The etch step (*Si)2(*SiF)SnF + HF(g) → (*Si)(*SiF)SnF2 + *SiH (HF breaking the Sn-Si back bond; Sn in place of the reacting Si atom) on F/Si(100)-(2×1) with F-Si-Si-F dimers (A_cell = 1.18 nm²) was studied in transition-state theory on RPBE//r2SCAN+rVV10 (remark: r2SCAN+rVV10 missed its lab check on barriers), where its decadic logarithm of the barrier-crossing frequency per vacant site in s⁻¹ from the gas at 1 Torr and 25 °C equals -18.5, its decadic logarithm of the barrier-crossing frequency per vacant site in s⁻¹ from the gas at 1 Torr and 250 °C equals -9.3, its decadic logarithm of the barrier-crossing frequency per vacant site in s⁻¹ from the gas at 1 Torr and 600 °C equals -4.3 and its log10 k (k in s⁻¹, reaction from the adsorbed state, 25 °C) equals -10.8.

Ta5Ni4P4 in I4/m, #87 (DFT-r2SCAN optimised crystal structure) was studied in r²SCAN, where its vF (Fermi-surface average) equals 3.20 ×10⁵ m/s.

Within HSE06, V_O near the a-Al2O3/a-InGaZn4O7 interface (0.1 angstroms inside the Al2O3 (amorphous) from interface 1) (remark: one site in one model; one charge is only metastable; a nearby site is lower; a lower state of another sort isn't counted; a lower structure may be missing; this method missed its lab check) is found to have a defect level (+2/+1) above EV of a-InGaZn4O7 of 3.27 eV and a defect level (+2/0) above EV of a-InGaZn4O7 of 2.76 eV.

L12 ZrIr3 in Pm-3m was studied in r2SCAN + SOC (remark: not checked against measurements), where its specific Sharvin conductance, (001) plane equals 0.860 ×10¹⁵ S/m², its specific Sharvin conductance, (110) plane equals 0.838 ×10¹⁵ S/m², its specific Sharvin conductance, (111) plane equals 0.843 ×10¹⁵ S/m² and its ⟨G/A⟩ in the ballistic limit, averaged over all plane normals equals 0.849 ×10¹⁵ S/m².

Within PBEsol, antipolar o-Hf0.5Zr0.5O2 (Pbca) with 6.25% Al cation substitution compensated by 1.56% vacancies on the O sublattice (epitaxially strained to the (001) plane of the polar phase at -3% biaxial strain, in its own lowest-energy orientation, single Hf15Zr15Al2O63 SQS) (remark: not checked against measurements) is found to have an energy relative to the polar orthorhombic Pca2_1 film of -64.0 meV per formula unit.

Within transition-state theory on RPBE with r2SCAN+rVV10's prefactor, a single Mo adatom on Pt-substituted Ru(0001) (Pt in 1/4 of the top layer) (remark: not checked against measurements; the added element's arrangement is assumed) is found to have a rate constant k_hop(25 °C) per path, easiest direction of 8.7e-07 s⁻¹, a rate constant k_hop(100 °C) per path, easiest direction of 0.0044 s⁻¹, a rate constant k_hop(250 °C) per path, easiest direction of 73 s⁻¹ and a rate constant k_hop(400 °C) per path, easiest direction of 16000 s⁻¹.

NMe3 adsorbed on bare Cu2O(111) (coverage 0.81 per nm², intact) was studied in rev-vdW-DF2//r2SCAN+rVV10, where its adsorption energy, negative when adsorption is favourable equals -1.65 eV.

wurtzite-type GaN with calcium substituted on 8.33% and titanium on 8.33% of the cation sites ((0001) thin film under -2% biaxial strain, one quasirandom Ga40Ca4Ti4N48 supercell) was studied in r2SCAN+rVV10, where its average Bader charge of Ga equals 1.66 e, its average Bader charge of Ca equals 1.44 e, its average Bader charge of Ti equals 2.04 e and its average Bader charge of N equals -1.67 e.

The band of the Si-H stretch of SiH3 bonded to O (3 modes per cell) at the reacting site after the step O-H* + SiH3(NiPr2) → O-SiH3* + HNiPr2 on hydroxylated (101) face of α-cristobalite SiO2 with 4.9 OH nm⁻² present as single silanols (1.6 nm² per periodic cell) was studied in r2SCAN+rVV10 (remark: the product may have lower forms), where its mean internuclear distance r of the bonds taking part in the stretch equals 1.481 Å and its longitudinal Cartesian force constant between the bonded atoms equals 16.8 eV/Å².

Within a collision-limit estimate on r2SCAN-D4//PBE0-D3(BJ), the gas-phase reaction In(SiMe3)Cl2 → InCl2 + SiMe3 (remark: not checked against measurements) is found to have a log10 of the upper limit to the high-pressure-limit rate constant (s⁻¹) at 200 °C of -9.9, a log10 of the upper limit to the high-pressure-limit rate constant (s⁻¹) at 300 °C of -4.9 and a log10 of the upper limit to the high-pressure-limit rate constant (s⁻¹) at 400 °C of -1.5.

The [001]-oriented step edge on the (110) face of Mo (molybdenum) in Im-3m, #229 (unreconstructed, monatomic step, from vicinal (310), terrace width 4.4 Å) was studied in RPBE on rescaled PBEsol geometries (remark: the same calculation in r2SCAN+rVV10 missed its lab check), where its E_step per period along the step equals 563 meV and its step line energy equals 177.4 meV/Å.

Within B2GP-PLYP-D3(BJ)//ωB97X-D3(BJ), the gas-phase dissociative electron attachment e⁻ + Ti(NMe2)2 → Ti(NMe2) + NMe2⁻ (remark: not checked against measurements; a ground state's spin is unsure) is found to have a thermochemical threshold at 0 K of 3.16 eV.

The reaction Hf(NMe2)4 → Hf(NMe2)3* + NMe2* (Hf(NMe2)4 = tetrakis(dimethylamido)hafnium) at a full inhibitor layer of (dimethylamino)trimethylsilane (bound by SiMe3(NMe2) → SiC5H14N* + ½ H2; 2.0 per nm²) on bare W(110) (1.48 nm² cell) was studied in r2SCAN+rVV10 (remark: not checked against measurements; other bonds change too; the inhibitors move aside, over an unknown barrier), where its reaction energy to the adsorbed products, relative to the separated reactants equals 0.79 eV.

The reaction RuO4 → RuO3* + O* on amorphous-like RuO2 layer on Ru(0001) with 3.8 surface OH per nm² (modelling Ru's native oxide) (surface cell area 1.57 nm², p = 10 Pa) was studied in transition-state theory on r2SCAN+rVV10 (remark: this method missed its lab check on sticking probabilities; a structure isn't fully relaxed; includes a rearrangement of the surface; its electronic state is in doubt; one patch of a glass that a learned potential made; with estimated vibrations), where its base-10 logarithm of the Arrhenius A factor for reaction from the adsorbed precursor state in s⁻¹ at 250 °C equals 13.6 and its base-10 logarithm of the unimolecular rate constant from the adsorbed state in s⁻¹ at 250 °C equals 5.8.

V_O defect in amorphous In-Zn oxide, In/Zn = 2/1 (model 5 (168 atoms/cell)) was studied in HISS + transition-state theory with r2SCAN prefactors (remark: a learned potential made the glass; not checked against measurements; corrected for the glass's own relaxation), where its log10 D (cm²/s) at 100 °C, q = +2 equals -16.4, its log10 D (cm²/s) at 200 °C, q = +2 equals -13.1, its log10 D (cm²/s) at 300 °C, q = +2 equals -11.0 and its log10 D (cm²/s) at 400 °C, q = +2 equals -9.4.

An O atom (neighbours Zn at 1.87 Å (which has 4 O), Zn at 1.94 Å (5 O), Zn at 2.01 Å (5 O), Ga at 2.06 Å (4 O); 3.72 Å from the defect) at interstitial H (charge -1; as H on metal; nearest metals Ga at 1.7 Å, In at 2.3 Å, Ga at 2.5 Å, Ga at 2.6 Å and Zn at 3.1 Å) in melt-quenched amorphous InGaZnO4 (quench rate 270 K/ps) was studied in HSE06 on r2SCAN geometries (remark: such values missed their lab check; a learned potential made the glass; usually not the lowest form at this charge), where its ¹⁷O quadrupole coupling constant (C_Q) equals -1.92 MHz and its ηQ equals 0.35.

An O atom (bonded to 3 In and 1 Zn at 2.03 to 2.41 Å) in non-crystalline In-Zn oxide of metal composition In:Zn = 1:1 (pristine structure from quench run 1) was studied in LAK on r2SCAN geometries (remark: such values missed their lab check; a learned potential made the glass), where its ¹⁷O quadrupole coupling constant (C_Q) equals 3.68 MHz.

Cl loss from adsorbed MoO(NH3)Cl4 to give MoO(NH3)Cl3* and Cl* on β-Mo2N(001) with Mo/N termination was studied in r2SCAN+rVV10//rev-vdW-DF2 (remark: this method puts whole depositions too far uphill), where its reaction energy for separately adsorbed reactants and products equals -2.50 eV.

a substrate-free ultrathin film of anatase-type TiO2 (parent space group I41/amd, (001) orientation, 6 cation layers) (cell: 2×2, cell area: 57 Å², NH3 uptake: 1 per face per cell) was studied in r2SCAN+rVV10 (remark: not checked against measurements), where its cation Bader charge averaged over cation layer 1 on both sides (layer 1 = outermost) equals 2.26 e, its cation Bader charge averaged over cation layer 2 on both sides (layer 1 = outermost) equals 2.36 e and its cation Bader charge averaged over cation layer 3 on both sides (layer 1 = outermost) equals 2.36 e.

Within scalar-relativistic r2SCAN, a free pair of neutral lanthanum and mercury atoms (lowest of the calculated electronic states) is found to have a HOMO level at 0.9 Å separation of -2.81 eV, a HOMO level at 1 Å separation of -2.58 eV, a HOMO level at 1.1 Å separation of -2.50 eV, a HOMO level at 1.2 Å separation of -2.70 eV, a HOMO level at 1.3 Å separation of -2.78 eV and a HOMO level at 1.4 Å separation of -2.77 eV.

cleavage of hydrogen from surface-bound SiH3CH3, with SiH2CH3 and H both staying adsorbed, on CoSi2(111) terminated by silicon was studied in rev-vdW-DF2 (remark: not checked against measurements), where its reaction energy for separately adsorbed reactants and products equals -0.95 eV.

An O atom (bonded to 3 In and 1 Zn at 2.05 to 2.49 Å) in amorphous In-Ga-Zn oxide (In:Ga:Zn = 1:1:2) (defect-free, quenched sample 5) was studied in HSE06 on r2SCAN geometries (remark: such values missed their lab check; a learned potential made the glass), where its ¹⁷O quadrupole coupling constant (C_Q) equals 3.74 MHz.

CH2OH(ads) → CH2(ads) + OH(ads) on RhSi(011) with Si termination, MnP structure type, axes b < a < c was studied in harmonic transition-state theory on RPBE//rev-vdW-DF2, where its log10 k_fwd (s⁻¹) at 200 °C equals 5.1, its log10 k_fwd (s⁻¹) at 300 °C equals 6.3, its log10 k_fwd (s⁻¹) at 400 °C equals 7.2 and its base-10 logarithm of the per-site reverse rate constant in s⁻¹ at 300 °C and unit coverages equals -2.7.

Within scalar-relativistic ωB97M-V, an isolated pair of neutral Sc and W atoms (lowest electronic state found, head-on collision, by centre-of-mass energy) (remark: not checked against measurements; lacks spin-orbit coupling, which matters here) is found to have a minimum approach distance at an energy of 1 eV of 1.755 Å, a minimum approach distance at an energy of 3 eV of 1.661 Å, a minimum approach distance at an energy of 10 eV of 1.501 Å, a minimum approach distance at an energy of 30 eV of 1.305 Å and a minimum approach distance at an energy of 100 eV of 1.061 Å.

Within scalar-relativistic MP2, a free pair of neutral manganese and silver atoms (lowest-energy state found, with respect to the isolated atoms) (remark: not checked against measurements) is found to have an interaction energy at a separation of 0.7 Å of 566.4 eV, an interaction energy at a separation of 0.8 Å of 330.0 eV, an interaction energy at a separation of 0.9 Å of 201.2 eV, an interaction energy at a separation of 1 Å of 126.5 eV, an interaction energy at a separation of 1.1 Å of 81.25 eV and an interaction energy at a separation of 1.2 Å of 53.18 eV.

Within HSE06 on r2SCAN geometries, an In atom (bonded to 6 O; 3.78 Å from the defect) (the higher in coupling of 2 such) at an O vacancy holding two H (charge +2; as one H on metal and a hydroxyl; the missing O was bonded to 2 In, 1 Ga and 1 Zn; nearest metals In at 1.6 Å, Ga at 2.4 Å, In at 2.5 Å, Zn at 2.8 Å and In at 3.7 Å) in amorphous In-Ga-Zn-O (In:Ga:Zn = 4:1:1) (remark: such values missed their lab check, which had only other elements; a learned potential made the glass) is found to have a quadrupole coupling constant C_Q of ¹¹⁵In of 369 MHz.

Within r²SCAN, an In atom (with a share of the trapped electrons; neighbours O at 2.06, 2.27, 2.27 and 2.65 Å; nearest metal Ga at 2.91 Å; 3.59 Å from the defect) at interstitial H (charge -1; as a hydroxyl; nearest metals Ga at 2.4 Å, Zn at 2.7 Å, Ga at 2.8 Å, Zn at 2.8 Å and Zn at 3.0 Å) in amorphous In-Ga-Zn-O (In:Ga:Zn = 3:1:1) (remark: not checked against measurements; a learned potential made the glass; it may ionize in a larger cell; metals trap two of the electrons, and in HSE06 such forms are almost never as stable as charge +1; includes a lasting rearrangement of the glass; without the cell's charged background, about 0.2 eV higher per unit of positive charge; with the core hole its sign may differ) is found to have an initial-state In 1s core-level binding energy shift relative to the In average in the defect-free film of -0.03 eV and an initial-state In 1s core-level shift (CLS) from the same atom's binding energy in the pristine structure of 0.04 eV.

Within LDA, antipolar o-ZrO2 (Pbca) with 12.5% Y cation substitution compensated by 3.12% vacancies on the O sublattice (stress-free, Zr28Y4O62 SQS supercell, one configuration) (remark: not checked against measurements; a more distorted form of the stress-free polar phase is lower) is found to have an energy above the polar orthorhombic phase (Pca2_1) of -20.7 meV per formula unit.

gaseous Mo(acac)2⁺ (quartet, cation of: bis(acetylacetonato)molybdenum) was studied in ωB97M-V//ωB97X-D3(BJ), where its doublet–quartet electronic energy gap (ED − EQ) equals 0.51 eV.

The band of the bend of OH bonded to two Al (the higher in wavenumber of 2 such; one mode per cell) at the reacting site before the step O-H* + SiH3(NSi2H6) → O-SiH3* + disilazane on surface-hydroxylated α-Al2O3(0001) with bridge-bonded OH at an areal density of 15.3 nm⁻² (1.4 nm² per periodic cell) was studied in r2SCAN+rVV10 (remark: not checked against measurements), where its IR band intensity per simulation cell (electric field along the surface normal) equals 1.8 km/mol.

gaseous Ir(acac)(C4H6)⁻ (anion of: (acetylacetonato)(butadiene)iridium) was studied in ωB97M-V//ωB97X-D3(BJ), where its GS spin multiplicity equals 2.

An O atom (neighbours Ga at 1.96 Å (which has 5 O), Zn at 2.10 Å (5 O), In at 2.13 Å (5 O), Ga at 2.20 Å (4 O); 1.94 Å from the defect) at an O vacancy (charge +1; the missing O was bonded to 1 In and 2 Ga; nearest metals Ga at 1.7 Å, Ga at 1.9 Å, In at 2.6 Å, Ga at 3.1 Å and Zn at 3.4 Å) in amorphous In-Ga-Zn-O (In:Ga:Zn = 2:1:2) was studied in LAK on r2SCAN geometries (remark: a learned potential made the glass; this form is never the stable one in HSE06), where its integrated s spin density within the atom's PAW sphere equals 0.005 electrons and its p spin population ρp inside the atom's PAW sphere equals 0.056 electrons.